With PBEsol+SOC, we obtain for Ta₂Ge in I4/mmm a calculated energy band gap of 0.0 eV. In the lab, Ta2Ge (phase not stated) shows a band gap of 0 eV (a metal, no gap).
With HSE06 hybrid DFT, we obtain for Pd9AgBi2 in P4/mmm (at 8 GPa) a calculated energy band gap of 0.0 eV.
Calculations on ordered Si₀.₅Ge₀.₅ in I4̄ (cell parameters taken from SiSn) with LMBJ (remark: doubtful: the gap is so narrow that the bands may be crossed or inverted) yield a calculated energy band gap of 0.1 eV. As measured, Si0.5Ge0.5 (alloy, amorphous) has an optical gap of 1.43 eV (film, hydrogenated a-Si,Ge:H, about 50 at.% Ge, magnetron sputtered, Tauc plot).
Calculations on VAu₂ in Cmcm (-4.5% strain along [100], no Poisson relaxation) with BEEF-vdW yield a calculated energy band gap of 0.0 eV.
With TPSS, we obtain for La₂TaNbO₈ in Pnc2 (P = 12 GPa) a calculated energy band gap of 4.4 eV.
With HSE06 hybrid DFT, we obtain for Ti6C in P-31m (on the lattice of Sc6C) a calculated energy band gap of 0.0 eV.
With LDA+SOC, we obtain for a two-dimensional structure of ordered AlSe₀.₅S₀.₅ (cell parameters taken from Ga₂SeS) a calculated energy band gap of 1.8 eV.
Calculations on TiPdAu in I4mm (uniaxial strain ∥ [110]: -3%) with PBEsol+DMFT yield a calculated energy band gap of 0.0 eV.